Computed values

| compound | system | functional | remark | lower bound on the base-10 logarithm of the uptake rate on Cu(111) relative to SiOCH at 150 °C | upper limit of log10 of the uptake rate on Cu(111) over that on SiOCH at 150 °C |
|---|---|---|---|---|---|
| adsorbate-free Cu(111) against model SiOCH (methylated a-SiO2, 2.8 Si-bound CH3 and 1.4 OH per square nanometre) | initial uptake of bis(ethylcyclopentadienyl)ruthenium after the inhibitor butylphosphonic acid (100 Pa; a layer with a one-molecule gap in each cell wherever it stays, which leaves SiOCH with none), 10 Pa precursor partial pressure | transition-state theory on r2SCAN+rVV10 (no better than guessing on published processes) | this method missed its lab check on sticking probabilities; first steps on ideal surfaces, not a film's selectivity; one patch of a glass that a learned potential made; the limits are for a further step that takes 1 s or no time; the slab may have a lower form; this approach missed its lab check on selectivity; uptake on Cu(111) is rough; uptake on SiOCH may be too high | -9.9 | -6.0 |